1. unpassivated silicon (100) in the p(2×2) tilted-dimer structure, N atom (bonded to H, C and Si, and to Si of the surface) of intact adsorbed SiH2(NHtBu)2, surface coverage 0.42 nm⁻²: PBEsol ΔSCF on r2SCAN+rVV10 geometries (remark: not checked against measurements; at best metastable, as a reacted form is lower) core-level N 1s binding-energy shift (relative to N bonded to H, C and Si in gaseous SiH2(NHtBu)2) 1.01 eV
2. the reaction Ru(Me-amd)2(CO)2* → Ru(CH3NC(CH3)NCH2)(Me-amd)(CO)2* + H* on Ru(0001) precovered with 5.7 CO per nm², 1.59 nm² cell, Me-amd: N,N'-dimethylacetamidinate: harmonic transition-state theory on RPBE//rev-vdW-DF2 (remark: may be too fast, as any rise to the separated fragments isn't counted; the reactant is unbound in this method, so this means little) log10 k_f(200 °C) in s⁻¹ 7.6, log10 k_f(300 °C) in s⁻¹ 8.6, log10 k_f(400 °C) in s⁻¹ 9.3